DFT results

Calculations on F-43m GaP containing 3.9×10²⁰ cm⁻³ of C_P defects (1.56% of P sites) (without spin-orbit coupling, periodic arrangement of neutral dopant atoms, undoped bulk r2SCAN cell dimensions) with LAK on r²SCAN geometries (remark: the same calculation in HSE06 missed its lab check) yield an optical effective mass of the holes of 0.482 m_e and a unscreened plasma energy of 1.05 eV.
Calculations on zinc-blende SiC (3C, F-43m) with 6.25% Be substitution on the Si sublattice (3.0×10²¹ dopants/cm³) (periodic impurity array (q = 0), undoped r2SCAN latt. params., site sym. -43m, w/o SOC) with TASK on r²SCAN geometries (remark: the same calculation in HSE06 missed its lab check; another form is close in energy, and other methods may prefer it; the band is ill-defined at some k-points; the mass is rough, as the band is strongly mixed) yield an optical effective mass of the holes of 0.789 m_e and a unscreened plasma energy of 3.25 eV.
With LAK on r²SCAN geometries, we obtain for InP (F-43m) with Mn on 3.12% of the In sites (6.1×10²⁰ cm⁻³) (periodic array of neutral dopants, at the undoped r2SCAN+rVV10 lattice, site symmetry -43m, no spin-orbit coupling) (remark: the same calculation in HSE06 missed its lab check; the mass is rough, as the band is strongly mixed) an optical effective mass of the holes of 0.629 m_e and a unscreened plasma energy of 1.16 eV.
Calculations on Tl-doped Si3Ge (P-4m2, 2.08% of Si sites substituted, 7.5×10²⁰ cm⁻³) (ordered alloy, periodic neutral dopants, site beside 2 Si and 2 Ge, undoped r2SCAN lattice, site symmetry mm2, no SOC) with TASK on r²SCAN geometries (remark: the same calculation in HSE06 missed its lab check; another form is close in energy, and other methods may prefer it; the mass is rough, as the band is strongly mixed) yield an optical effective mass of the holes of 0.335 m_e and a unscreened plasma energy of 1.76 eV.
Calculations on 2H-MoS2 (space group P63/mmc) with V replacing 3.12% of the Mo atoms (5.8×10²⁰ cm⁻³) (bulk layered structure, periodically repeated neutral impurities, r2SCAN+rVV10 lattice of the pure host, spin-orbit coupling not included) with TASK on r²SCAN+rVV10 geometries (remark: the same calculation in HSE06 missed its lab check) yield an optical effective mass of the holes of 0.828 m_e and a unscreened plasma energy of 0.980 eV.
Calculations on F-43m AlSb containing 5.4×10²⁰ cm⁻³ of Ge_Sb defects (3.12% of Sb sites) (periodically arranged neutral impurities, cell dimensions from r2SCAN+rVV10 for the undoped crystal, no spin-orbit interaction) with LAK on r²SCAN geometries (remark: the same calculation in HSE06 missed its lab check) yield an optical effective mass of the holes of 0.423 m_e and a unscreened plasma energy of 1.32 eV.
With TASK on r²SCAN geometries, we obtain for P-4m2 GaAlAs2 doped with 1.4×10²¹ cm⁻³ Cd (12.5% of the Ga sites) (periodically doped ordered alloy, neutral impurities, r2SCAN cell parameters from before doping, excluding SOC) (remark: the same calculation in HSE06 missed its lab check) an optical effective mass of the holes of 0.539 m_e and a unscreened plasma energy of 1.87 eV.
Calculations on Sb-substituted 2H-MoTe2 (P63/mmc, 6.25% of the Te sublattice, 1.6×10²¹ dopants/cm³) (bulk layered structure, periodically repeated neutral impurities, r2SCAN+rVV10 lattice of the pure host, spin-orbit coupling not included) with TASK on r²SCAN+rVV10 geometries (remark: the same calculation in HSE06 missed its lab check; the band is ill-defined at some k-points; the mass is rough, as the band is strongly mixed) yield an optical effective mass of the holes of 1.49 m_e and a unscreened plasma energy of 1.23 eV.
With LAK on r²SCAN geometries, we obtain for F-43m AlAs containing 3.4×10²⁰ cm⁻³ of Zn_Al defects (1.56% of Al sites) (without spin-orbit coupling, periodic arrangement of neutral dopant atoms, undoped bulk r2SCAN cell dimensions) (remark: the same calculation in HSE06 missed its lab check) an optical effective mass of the holes of 0.610 m_e and a unscreened plasma energy of 0.879 eV.
With DFT (r2SCAN), we obtain for bulk BAs (F-43m) in which Ge substitutes for 6.25% of the As (N_Ge = 2.3×10²¹ cm⁻³) (without spin-orbit coupling, periodic arrangement of neutral dopant atoms, undoped bulk r2SCAN cell dimensions) (remark: the same calculation in HSE06 missed its lab check) an optical effective mass of the holes of 0.385 m_e and a unscreened plasma energy of 2.86 eV.
Calculations on P-4m2 InAlP2 doped with 1.4×10²¹ cm⁻³ Be (12.5% of the In sites) (periodically doped ordered alloy, neutral impurities, r2SCAN cell parameters from before doping, excluding SOC) with LAK on r²SCAN geometries (remark: the same calculation in HSE06 missed its lab check) yield an optical effective mass of the holes of 0.725 m_e and a unscreened plasma energy of 1.61 eV.
Calculations on bulk AlSb (F-43m) in which Mg substitutes for 6.25% of the Al (N_Mg = 1.1×10²¹ cm⁻³) (periodically arranged neutral impurities, cell dimensions from r2SCAN+rVV10 for the undoped crystal, no spin-orbit interaction) with DFT (r2SCAN) (remark: the same calculation in HSE06 missed its lab check) yield an optical effective mass of the holes of 0.470 m_e and a unscreened plasma energy of 1.77 eV.